Calculated properties

compound & space group & case & theory & remark & result & measured \\
\hline
Ca$_{2}$PH & P4/nmm & - & DFT (r2SCAN) & - & isotropic shear modulus μ (Hill approximation) 38.13 GPa; VRH Young's modulus 92.99 GPa; stiffness matrix element C11 91.98 GPa; stiffness matrix element C12 41.91 GPa; stiffness matrix element C13 19.27 GPa & - \\
LaPt$_{5}$As & P4/mmm & - & PET-OMat-S (machine-learned potential) & - & isotropic shear modulus μ (Hill approximation) 35.36 GPa; VRH Young's modulus 98.39 GPa; stiffness matrix element C11 195.2 GPa; stiffness matrix element C12 139.6 GPa; stiffness matrix element C13 124.6 GPa; stiffness matrix element C33 193.1 GPa & - \\
Cd$_{2}$Zn$_{2}$STe$_{3}$ & R3m & constrained to the Mg$_{2}$Zn$_{2}$STe$_{3}$ lattice & PET-OMat-S (machine-learned potential) & - & isotropic shear modulus μ (Hill approximation) 15.88 GPa; VRH Young's modulus 42.81 GPa; stiffness matrix element C11 67.31 GPa; stiffness matrix element C12 34.81 GPa; stiffness matrix element C13 33.22 GPa; stiffness matrix element C33 88.42 GPa & - \\
PdCu$_{2}$Sn$_{4}$ & C2/m & - & PET-OMAD-S (machine-learned potential) & - & isotropic shear modulus μ (Hill approximation) 30.06 GPa; VRH Young's modulus 80.66 GPa; VRH Poisson's ratio 0.342; longitudinal wave velocity of the polycrystalline aggregate 3.808 km/s; v$_{t}$ (polycrystal) 1.868 km/s; Θ$_{D}$ (elastic) 232.0 K & - \\
SbCuTe$_{2}$ & P2$_{1}$/m & - & PET-OMat-S (machine-learned potential) & - & isotropic shear modulus μ (Hill approximation) 9.73 GPa; VRH Young's modulus 25.82 GPa; VRH Poisson's ratio 0.327; longitudinal wave velocity of the polycrystalline aggregate 2.517 km/s; v$_{t}$ (polycrystal) 1.276 km/s; Θ$_{D}$ (elastic) 136.1 K & SbCuTe2 (phase not stated): Debye temperature 175 K \\
ScAl$_{3}$P$_{4}$S$_{12}$Se$_{4}$ & P1 & - & SevenNet-0+D3(BJ) (machine-learned potential) & - & isotropic shear modulus μ (Hill approximation) 10.55 GPa; VRH Young's modulus 27.99 GPa; VRH Poisson's ratio 0.327; longitudinal wave velocity of the polycrystalline aggregate 3.735 km/s; v$_{t}$ (polycrystal) 1.895 km/s; Θ$_{D}$ (elastic) 224.4 K & - \\
SrAg6Sn2 & P4/mmm & - & SevenNet-l3i5 (machine-learned potential) & doubtful: it relaxed to a cell whose proportions differ from the given one's by over 8% & isotropic shear modulus μ (Hill approximation) 14.06 GPa; VRH Young's modulus 38.83 GPa; stiffness matrix element C11 72.11 GPa; stiffness matrix element C12 33.63 GPa; stiffness matrix element C13 53.31 GPa; stiffness matrix element C33 75.18 GPa & - \\
MgPb3SnSe5 & R3m & - & MACE-MPA-0 (machine-learned potential) & - & isotropic shear modulus μ (Hill approximation) 21.12 GPa; VRH Young's modulus 55.13 GPa; stiffness matrix element C11 69.80 GPa; stiffness matrix element C12 31.31 GPa; stiffness matrix element C13 37.78 GPa; stiffness matrix element C33 71.68 GPa & - \\
BaSrHgGe & F-43m & on the lattice of BaSrHgSn & DFT (r2SCAN) & - & isotropic shear modulus μ (Hill approximation) 16.40 GPa; VRH Young's modulus 39.53 GPa; stiffness matrix element C11 53.44 GPa; stiffness matrix element C12 6.83 GPa; stiffness matrix element C44 12.92 GPa & - \\
LaLuCu2O4 & P-3m1 & - & SevenNet-l3i5 (machine-learned potential) & - & isotropic shear modulus μ (Hill approximation) 26.42 GPa; VRH Young's modulus 73.18 GPa; stiffness matrix element C11 140.4 GPa; stiffness matrix element C12 61.96 GPa; stiffness matrix element C13 86.22 GPa; stiffness matrix element C33 259.2 GPa & - \\
CuGaCl$_{3}$Br & P1 & - & DFT (PBEsol) & - & isotropic shear modulus μ (Hill approximation) 6.33 GPa; VRH Young's modulus 14.99 GPa; longitudinal wave velocity of the polycrystalline aggregate 2.197 km/s; v$_{t}$ (polycrystal) 1.368 km/s; Θ$_{D}$ (elastic) 151.2 K & - \\
YHf$_{4}$Co$_{5}$ & P4/mmm & - & PET-OMat-S (machine-learned potential) & - & isotropic shear modulus μ (Hill approximation) 52.15 GPa; VRH Young's modulus 138.1 GPa; stiffness matrix element C11 211.6 GPa; stiffness matrix element C12 90.79 GPa; stiffness matrix element C13 93.80 GPa; stiffness matrix element C33 199.2 GPa & - \\
FeCo3 & P63/mmc & - & PET-OMat-S (machine-learned potential) & - & isotropic shear modulus μ (Hill approximation) 71.95 GPa; VRH Young's modulus 184.7 GPa; stiffness matrix element C11 268.5 GPa; stiffness matrix element C12 129.9 GPa; stiffness matrix element C13 59.10 GPa; stiffness matrix element C33 254.6 GPa & - \\
wurtzite CdTe & - & - & WC & - & isotropic shear modulus μ (Hill approximation) 13.90 GPa; VRH Young's modulus 37.57 GPa; stiffness matrix element C11 61.60 GPa; stiffness matrix element C12 34.86 GPa; stiffness matrix element C13 28.48 GPa & CdTe (F-43m): shear modulus 14 GPa (polycrystal, 298 K), Young's modulus 38.4 GPa \\
WAu$_{4}$ & I4/m & - & PET-OMat-S (machine-learned potential) & - & isotropic shear modulus μ (Hill approximation) 17.53 GPa; VRH Young's modulus 50.76 GPa; stiffness matrix element C11 187.8 GPa; stiffness matrix element C12 143.9 GPa; stiffness matrix element C13 158.7 GPa; stiffness matrix element C33 163.4 GPa & - \\
Y$_{2}$NiAl$_{4}$Si$_{2}$ & I4/mmm & - & MACE-MPA-0 (machine-learned potential) & - & isotropic shear modulus μ (Hill approximation) 60.16 GPa; VRH Young's modulus 148.5 GPa; stiffness matrix element C11 165.8 GPa; stiffness matrix element C12 54.15 GPa; stiffness matrix element C13 52.67 GPa; stiffness matrix element C33 188.2 GPa & - \\
Sc$_{2}$Co$_{9}$Ga & P4/mmm & - & MACE-MPA-0 (machine-learned potential) & - & isotropic shear modulus μ (Hill approximation) 35.84 GPa; VRH Young's modulus 99.69 GPa; stiffness matrix element C11 173.3 GPa; stiffness matrix element C12 130.7 GPa; stiffness matrix element C13 148.9 GPa; stiffness matrix element C33 166.5 GPa & - \\
C4H12Br4FeN & F-43m & - & SevenNet-l3i5+D3(BJ) (machine-learned potential) & - & isotropic shear modulus μ (Hill approximation) 4.44 GPa; VRH Young's modulus 11.32 GPa; stiffness matrix element C11 14.28 GPa; stiffness matrix element C12 5.44 GPa; stiffness matrix element C44 4.45 GPa; VRH Poisson's ratio 0.275 & - \\
TlSnSbBr$_{6}$ & P312 & - & PET-OMAD-S (machine-learned potential) & - & isotropic shear modulus μ (Hill approximation) 3.90 GPa; VRH Young's modulus 10.74 GPa; stiffness matrix element C11 23.02 GPa; stiffness matrix element C12 17.24 GPa; stiffness matrix element C13 11.12 GPa; stiffness matrix element C33 14.68 GPa & - \\
Mo2CrMn3 & R-3m & - & PET-OMat-S (machine-learned potential) & - & isotropic shear modulus μ (Hill approximation) 77.47 GPa; VRH Young's modulus 210.9 GPa; stiffness matrix element C11 362.9 GPa; stiffness matrix element C12 205.8 GPa; stiffness matrix element C13 190.7 GPa; stiffness matrix element C33 374.0 GPa & - \\
FeRh2Al3 & P4/mmm & - & PET-OMat-S (machine-learned potential) & - & isotropic shear modulus μ (Hill approximation) 110.6 GPa; VRH Young's modulus 276.1 GPa; stiffness matrix element C11 319.9 GPa; stiffness matrix element C12 117.9 GPa; stiffness matrix element C13 111.4 GPa; stiffness matrix element C33 321.9 GPa & - \\
Lu$_{3}$HfZn$_{2}$Al$_{6}$ & R3m & - & PET-OMat-S (machine-learned potential) & - & isotropic shear modulus μ (Hill approximation) 66.54 GPa; VRH Young's modulus 159.9 GPa; stiffness matrix element C11 178.8 GPa; stiffness matrix element C12 42.12 GPa; stiffness matrix element C13 46.12 GPa; stiffness matrix element C33 178.7 GPa & - \\
TiMo$_{4}$Ru & C2/m & - & PET-OMat-S (machine-learned potential) & - & isotropic shear modulus μ (Hill approximation) 85.34 GPa; VRH Young's modulus 227.1 GPa; VRH Poisson's ratio 0.330; longitudinal wave velocity of the polycrystalline aggregate 5.949 km/s; v$_{t}$ (polycrystal) 2.994 km/s; Θ$_{D}$ (elastic) 401.0 K & - \\
Pt$_{5}$GeP & P4/mmm & - & MACE-MPA-0 (machine-learned potential) & - & isotropic shear modulus μ (Hill approximation) 40.88 GPa; VRH Young's modulus 115.0 GPa; stiffness matrix element C11 261.9 GPa; stiffness matrix element C12 204.4 GPa; stiffness matrix element C13 161.1 GPa; stiffness matrix element C33 270.2 GPa & - \\
Hf$_{2}$ZnO & Cmcm & - & SevenNet-l3i5 (machine-learned potential) & doubtful: it relaxed to a cell whose proportions differ from the given one's by over 8% & isotropic shear modulus μ (Hill approximation) 39.66 GPa; VRH Young's modulus 107.5 GPa; VRH Poisson's ratio 0.355; longitudinal wave velocity of the polycrystalline aggregate 3.858 km/s; v$_{t}$ (polycrystal) 1.829 km/s; Θ$_{D}$ (elastic) 246.5 K & - \\
Cu8Ru & I4/mmm & - & MACE-MPA-0 (machine-learned potential) & - & isotropic shear modulus μ (Hill approximation) 52.37 GPa; VRH Young's modulus 140.2 GPa; stiffness matrix element C11 233.8 GPa; stiffness matrix element C12 77.52 GPa; stiffness matrix element C13 129.0 GPa; stiffness matrix element C33 166.6 GPa & - \\
Zr$_{5}$Au$_{3}$ & P4/mmm & - & MACE-MPA-0 (machine-learned potential) & - & isotropic shear modulus μ (Hill approximation) 35.40 GPa; VRH Young's modulus 96.91 GPa; stiffness matrix element C11 185.9 GPa; stiffness matrix element C12 98.89 GPa; stiffness matrix element C13 117.8 GPa; stiffness matrix element C33 117.7 GPa & - \\
Nb5WCo4 & P4/mmm & on the lattice of Nb5WMo4 & PET-OMat-S (machine-learned potential) & - & isotropic shear modulus μ (Hill approximation) 45.16 GPa; VRH Young's modulus 124.0 GPa; stiffness matrix element C11 224.0 GPa; stiffness matrix element C12 132.8 GPa; stiffness matrix element C13 137.2 GPa; stiffness matrix element C33 201.5 GPa & - \\
La2Mo2C3 & C2/m & - & SevenNet-l3i5 (machine-learned potential) & - & isotropic shear modulus μ (Hill approximation) 30.03 GPa; VRH Young's modulus 82.43 GPa; VRH Poisson's ratio 0.372; longitudinal wave velocity of the polycrystalline aggregate 4.621 km/s; v$_{t}$ (polycrystal) 2.084 km/s; Θ$_{D}$ (elastic) 270.3 K & - \\
Y$_{3}$LuS$_{4}$Te$_{2}$ & P-1 & ordering with P-1 symmetry, 43% of pairs unlike & PET-OMAD-S+D3(BJ) (machine-learned potential) & - & isotropic shear modulus μ (Hill approximation) 23.65 GPa; VRH Young's modulus 60.73 GPa; highest Γ-point phonon frequency of the simulation cell 341.2 1/cm; total-energy difference E − E(ordered C2) 1.198 meV atom⁻¹; VRH Poisson's ratio 0.284; longitudinal wave velocity of the polycrystalline aggregate 3.968 km/s & - \\
Ti$_{3}$Fe$_{2}$Pt & P4/mmm & - & PET-OMat-S (machine-learned potential) & - & isotropic shear modulus μ (Hill approximation) 65.99 GPa; VRH Young's modulus 176.6 GPa; stiffness matrix element C11 306.7 GPa; stiffness matrix element C12 87.41 GPa; stiffness matrix element C13 141.2 GPa; stiffness matrix element C33 288.4 GPa & - \\
HfZrS2Se2 & Cm & - & rVV10 & - & isotropic shear modulus μ (Hill approximation) 23.48 GPa; VRH Young's modulus 58.23 GPa; VRH Poisson's ratio 0.240 & - \\